Calculated properties

hexagonal GaCuTa4C2 (space group P-6m2, No. 187) | r2SCAN | mean Bader effective charge Q_B of Ta: 1.40 e | mean Bader effective charge Q_B of Cu: -0.86 e | mean Bader effective charge Q_B of Ga: -0.68 e | mean Bader effective charge Q_B of C: -2.02 e
hexagonal aluminum monoselenide (AlSe) (space group P63/mmc, No. 194) | r²SCAN+rVV10 | mean Bader effective charge Q_B of Se: -1.49 e
orthorhombic Co2Sc2Ge (space group Immm, No. 71) | r2SCAN | mean Bader effective charge Q_B of Sc: 1.51 e | mean Bader effective charge Q_B of Co: -1.03 e | mean Bader effective charge Q_B of Ge: -0.96 e
orthorhombic Ru2Tb3Ge3 (space group Cmcm, No. 63) | r2SCAN | mean Bader effective charge Q_B of Tb: 1.50 e | mean Bader effective charge Q_B of Ru: -0.98 e | mean Bader effective charge Q_B of Ge: -0.85 e
monoclinic In2YCaTe4 (space group P2/m, No. 10) | r²SCAN+rVV10 | mean Bader effective charge Q_B of Ca: 1.45 e | mean Bader effective charge Q_B of Y: 1.82 e | mean Bader effective charge Q_B of In: 0.65 e | mean Bader effective charge Q_B of Te: -1.14 e
orthorhombic AlSc2B2 (space group Cmmm, No. 65) | r2SCAN | mean Bader effective charge Q_B of Sc: 1.48 e | mean Bader effective charge Q_B of Al: -0.29 e | mean Bader effective charge Q_B of B: -1.34 e
monoclinic Ga2PdI8 (space group C2/m, No. 12) | r²SCAN+rVV10 | mean Bader effective charge Q_B of Pd: 0.19 e | mean Bader effective charge Q_B of Ga: 1.03 e | mean Bader effective charge Q_B of I: -0.28 e
hexagonal Nb3K3Si2O13 (space group P-62c, No. 190) | r2SCAN | mean Bader effective charge Q_B of K: 0.87 e | mean Bader effective charge Q_B of Nb: 2.95 e | mean Bader effective charge Q_B of Si: 3.33 e | mean Bader effective charge Q_B of O: -1.39 e
hexagonal InVHfC (space group P63mc, No. 186) | r2SCAN | mean Bader effective charge Q_B of Hf: 1.54 e | mean Bader effective charge Q_B of V: 1.21 e | mean Bader effective charge Q_B of In: -0.70 e | mean Bader effective charge Q_B of C: -2.05 e
cubic TaScBa2Se6 (space group Fm-3m, No. 225) | r²SCAN+rVV10 | mean Bader effective charge Q_B of Ba: 1.54 e | mean Bader effective charge Q_B of Sc: 1.77 e | mean Bader effective charge Q_B of Ta: 2.04 e | mean Bader effective charge Q_B of Se: -1.15 e
tetragonal RhCa4P (space group P4/mmm, No. 123) | r2SCAN | mean Bader effective charge Q_B of Ca: 1.27 e | mean Bader effective charge Q_B of Rh: -2.84 e | mean Bader effective charge Q_B of P: -2.25 e
MnPd3Zn12 (space group P4/mmm) | r2SCAN | mean Bader effective charge Q_B of Mn: 0.44 e | mean Bader effective charge Q_B of Pd: -0.65 e | mean Bader effective charge Q_B of Zn: 0.12 e
orthorhombic Ni4ZnO5 (space group Immm, No. 71) | r²SCAN+U | mean Bader effective charge Q_B of Zn: 1.35 e | mean Bader effective charge Q_B of Ni: 1.29 e | mean Bader effective charge Q_B of O: -1.30 e
monoclinic PdZr2Ge2 (space group C2/m, No. 12) | r2SCAN | mean Bader effective charge Q_B of Zr: 1.44 e | mean Bader effective charge Q_B of Pd: -0.93 e | mean Bader effective charge Q_B of Ge: -0.98 e
monoclinic RhSrBa2O6 (space group C2/m, No. 12) | r2SCAN | mean Bader effective charge Q_B of Ba: 1.60 e | mean Bader effective charge Q_B of Sr: 1.57 e | mean Bader effective charge Q_B of Rh: 2.03 e | mean Bader effective charge Q_B of O: -1.13 e
YIr2 (space group P63/mmc) | r2SCAN | mean Bader effective charge Q_B of Y: 1.72 e | mean Bader effective charge Q_B of Ir: -0.86 e
V6Cr5Ni (space group Immm) | r2SCAN | mean Bader effective charge Q_B of V: 0.54 e | mean Bader effective charge Q_B of Cr: -0.41 e | mean Bader effective charge Q_B of Ni: -1.21 e
triclinic C10H9BrN4OS (space group P-1, No. 2) | r²SCAN+rVV10 | mean Bader effective charge Q_B of C: 0.29 e | mean Bader effective charge Q_B of H: 0.20 e | mean Bader effective charge Q_B of O: -1.20 e | mean Bader effective charge Q_B of N: -0.85 e | mean Bader effective charge Q_B of S: -0.01 e | mean Bader effective charge Q_B of Br: -0.08 e
tetragonal PtCaSrBa2 (space group P4/mmm, No. 123) | r2SCAN | mean Bader effective charge Q_B of Ba: 0.89 e | mean Bader effective charge Q_B of Sr: -0.33 e | mean Bader effective charge Q_B of Ca: 0.72 e | mean Bader effective charge Q_B of Pt: -2.16 e
cubic inverse perovskite SnBa3N | r²SCAN+rVV10 | mean Bader effective charge Q_B of Ba: 1.20 e | mean Bader effective charge Q_B of Sn: -1.88 e | mean Bader effective charge Q_B of N: -1.74 e
NaBr3 (space group Pnma) | r²SCAN+rVV10 | mean Bader effective charge Q_B of Na: 0.89 e | mean Bader effective charge Q_B of Br: -0.30 e
orthorhombic Al4AuPtBa2 (space group Amm2, No. 38) | r2SCAN | mean Bader effective charge Q_B of Ba: 1.19 e | mean Bader effective charge Q_B of Pt: -3.78 e | mean Bader effective charge Q_B of Au: -3.14 e | mean Bader effective charge Q_B of Al: 1.13 e
hexagonal Ba4NaGe3S10Cl (space group P63, No. 173) | r²SCAN+rVV10 | mean Bader effective charge Q_B of Na: 0.86 e | mean Bader effective charge Q_B of Ba: 1.53 e | mean Bader effective charge Q_B of Ge: 1.41 e | mean Bader effective charge Q_B of S: -1.04 e | mean Bader effective charge Q_B of Cl: -0.85 e
trigonal W2CrKO8 (space group P-3m1, No. 164) | r²SCAN+U | mean Bader effective charge Q_B of K: 0.89 e | mean Bader effective charge Q_B of Cr: 2.02 e | mean Bader effective charge Q_B of W: 3.02 e | mean Bader effective charge Q_B of O: -1.12 e